Crystal, Case, Theory, Remark, in-plane IR intensity per cell (x + y) [km/mol]
α-cristobalite SiO2(101) with 4.9 single silanols per nm², "band of the C-C stretch of CH bonded to two C and Hf (mixed with the rock of CH3 bonded to N; the lower in wavenumber of 2 such; one mode per cell) at the reacting site before the step O-Hf(C5H5)(NMe2)2* → O-HfH(C5H5)(NMe2)* + MeN=CH2 (earlier: HfCp(NMe2)3 binds at O-H and loses NMe2 as HNMe2), 1.6 nm² cell", GGA-PBEsol, "not checked against measurements; rough, from few k-points", 0.2